Computed values

Formula & Symmetry & System & Theory & Remark & Result \\
\hline
low-density non-crystalline InGaZnO$_{4}$ (mass density 5.53 g/cm³) & - & In atom (neighbours O at 2.06, 2.10, 2.13, 2.14 and 2.40 Å; nearest metal Ga at 3.22 Å), quenched sample no. 6, free of defects & LAK ΔSCF on r2SCAN geometries & not checked against measurements; a learned potential made the glass & indium 3d core-level binding energy minus its mean value in the film without defects 0.07 eV \\
amorphous SiO$_{2}$ surface bearing 4.1 OH groups per nm² & - & reaction O-H* + MoO2Cl2 → O-MoO2Cl* + HCl at a full inhibitor layer of 1,3-diisopropylimidazol-2-ylidene (bound by IiPr + H* → C9H17N2*; 0.7 per nm²), lateral cell area 1.45 nm², under 10 Pa of gas & transition-state theory on optB88-vdW//r2SCAN+rVV10 & not checked against measurements; from a constrained structure, not a true saddle; one patch of a glass that a learned potential made; the slab has a lower form; with estimated vibrations & activation energy of the reaction from the adsorbed state, from the local Arrhenius slope at 400 °C 0.87 eV; log10 k$_{fwd}$ (k$_{fwd}$ in s⁻¹, adsorbed reactant) at 400 °C 6.7; lg of the reactive collision probability at the surface at 400 °C -0.5 \\
amorphous indium gallium zinc oxide with an atomic ratio of In:Ga:Zn = 1:3:6 & - & O atom (neighbours Ga at 1.89 Å (which has 4 O), Zn at 1.96 Å (4 O), Zn at 2.00 Å (4 O), Zn at 2.14 Å (4 O); 2.67 Å from the defect) at an O vacancy (charge +1; the missing O was bonded to 4 Zn; nearest metals Zn at 1.9 Å, Zn at 2.0 Å, Zn at 2.3 Å, Zn at 2.5 Å and Zn at 2.6 Å) & LAK on r2SCAN geometries & not checked against measurements; a learned potential made the glass; it may ionize in a larger cell; this form is never the stable one in HSE06 & isotropic hyperfine interaction constant of the ¹⁷O nucleus -59.4 MHz; oxygen-17 principal hyperfine parameter A of smallest magnitude -53.8 MHz; intermediate-magnitude principal value of the ¹⁷O hyperfine tensor -54.1 MHz; ¹⁷O hyperfine tensor eigenvalue of greatest magnitude -70.2 MHz \\
Ni at the grain boundary of a Σ3 (112)[1$\bar{1}$0] symmetric tilt bicrystal of fcc Cu & - & substitutional at Cu site, 6.39 solute atoms/nm² & PBEsol + Landauer transport & the same calculation in r2SCAN missed its lab check on pure metals' clean boundaries; the solute hardly binds there; the solute's site lies off the boundary plane; may not be converged & change in specific resistance relative to the clean grain boundary 0.086 fΩ m²; ASR (area-specific resistance) 0.190 fΩ m²; mean reflection coefficient for electrons 17.6 %; Landauer conductance per unit area 0.9297 ×10¹⁵ S/m² \\
amorphous indium gallium zinc oxide with an atomic ratio of In:Ga:Zn = 2:1:1 & - & O atom (bonded to 2 In and 1 Ga at 1.86 to 2.16 Å), quenched sample no. 1, free of defects & r2SCAN & such values missed their lab check; a learned potential made the glass & ¹⁷O quadrupolar coupling constant C_Q 5.07 MHz; η$_{Q}$ 0.26 \\
diamond cubic Si & Fd$\bar{3}$m, cubic & carbon-vacancy complex, μ$_{tot}$(q = +1) = 1 μB, μ$_{tot}$(q = 0) = 0 μB & r2SCAN & the spin is unsure; may be a broken-symmetry spin state & ΔQ in the one-dimensional configuration coordinate diagram (+1/0) 3.38 amu^½ Å; maximum displacement of any atom between the q = +1 and q = 0 geometries 0.33 Å \\
vacuum-separated HfO$_{2}$ (100) slab containing 6 cation layers and constructed from the monoclinic structure (space group P21/c) & - & biaxially strained by +3%, no adsorbates & r2SCAN on r2SCAN+rVV10 geometries & not checked against measurements & surface energy σ (mean of both faces, relative to the equally strained crystal) 1.84 J/m2; energy with respect to strain-free monoclinic bulk (P21/c) 619.1 meV per cation; bulk energy difference ΔE (equally strained parent crystal minus unstrained monoclinic P21/c) 66.0 meV per cation; size of the vacuum-level shift from one face to the other 0.00 eV \\
reaction Ru(C2H5)Cp(CO)* → Ru(C2H5)(Cp)* + CO* on Ru(10-15) & - & - & harmonic transition-state theory on optB88-vdW//rev-vdW-DF2 & the same calculation in rev-vdW-DF2 missed its lab check on barriers; the barrier may be far too high, as the path may not begin at the reactant's lowest pose & log10 k$_{fwd}$ (s⁻¹) at 200 °C 7.5; log10 k$_{fwd}$ (s⁻¹) at 300 °C 8.5; log10 k$_{fwd}$ (s⁻¹) at 400 °C 9.1; 300 °C reverse rate constant per site at unit coverages, log10(k/s⁻¹) 8.0 \\
interstitial O at the asymmetric 48.9° Σ51 (1 $\bar{4}$ 0)/($\bar{1}$0 $\bar{2}$ 7) grain boundary in bcc Mo & - & rank 1 among 121 sites, lowest MLIP energy first, solute density 0.81 nm⁻² & PBEsol & not checked against measurements & E$_{seg}$ relative to the most stable site in bulk Mo (negative if bound) -2.90 eV \\